Simulation summary

According to rev-vdW-DF2, the elementary step cyclo[C(O)CCHCH2CCHCHCH2]* → cyclo[CCCH2CHCHCCH2CH]* + O* on the Rh(211) surface has a d(O–C) at the transition state for the bond being cleaved of 1.91 angstrom, an absolute value of the transition-state imaginary frequency, frozen slab of 445 1/cm, a transition-state net Bader charge of the adsorbate of -1.07 e and a zero-point energy correction to the forward activation energy of -0.10 eV.